First-principles data

## rhombohedral AlNiH6 (R-3)
r2SCAN meta-GGA results
formation energy per atom: 0.10 eV/atom

## tetragonal CeNI (P4/nmm)
HSE06+D3(BJ) results
formation energy per atom: -1.93 eV/atom

## hexagonal magnesium silicide (P63/mmc)
PBEsol+D3 results
formation energy per atom: 0.07 eV/atom
lab value: Mg2Si (cubic, Fm-3m): formation enthalpy -63.59 kJ/mol

## tetragonal Au4Rb6BrCl (I4/mmm)
r2SCAN+SOC results
formation energy per atom: -0.87 eV/atom

## rhombohedral CdZn3RhSc (R3m)
RPA@r2SCAN results
formation energy per atom: -0.37 eV/atom

## La2SbTe (P4/mmm)
WC results
formation energy per atom: -1.47 eV/atom

## LuScS2F2 (Imma)
SevenNet-0+D3(BJ) (machine-learned potential) results
formation energy per atom: -2.97 eV/atom

## rhombohedral Ga7P3As4 (R3m)
r2SCAN meta-GGA results
formation energy per atom: -0.48 eV/atom

## orthorhombic RuTi3 (Immm)
vdW-DF2 results
formation energy per atom: -0.41 eV/atom

## tetragonal AlGa2MgSr (I-4m2)
PET-OMAD-S (machine-learned potential) results
formation energy per atom: -0.38 eV/atom

## orthorhombic Hg4SSeTe2 (Amm2)
DFT (PBEsol) results
formation energy per atom: -0.15 eV/atom

## monoclinic AuKRbP (P21/m)
r2SCAN meta-GGA results
formation energy per atom: -0.58 eV/atom

## orthorhombic NaHCl2 (Pnnm)
r2SCAN meta-GGA results
formation energy per atom: -1.34 eV/atom

## trigonal Ni4PdCo (P3m1)
SCAN+rVV10 results
remark: doubtful: it includes the strain energy of another functional's geometry
formation energy per atom: 0.06 eV/atom

## trigonal In2CdAu9 (P-3m1)
DFT (PBEsol) results
formation energy per atom: -0.13 eV/atom

## trigonal Cd2BeTe3 (P3m1)
MS0 results
formation energy per atom: -0.38 eV/atom